{"formula": "Na3SeF", "sg": "Pm-3m", "xc": "HSE06 hybrid DFT", "volume [Å³ per atom]": 18}
{"formula": "Zn2Ge", "sg": "Fm-3m", "xc": "DFT-LDA", "volume [Å³ per atom]": 17}
{"formula": "Ca2MgNBi", "sg": "P4/mmm", "xc": "PET-OMAD-S (machine-learned potential)", "volume [Å³ per atom]": 21}
{"formula": "NaAg3ZrSe4", "sg": "P-43m", "case": "biaxial ε∥ = -1%, (111) plane", "xc": "DFT-LDA", "volume [Å³ per atom]": 26}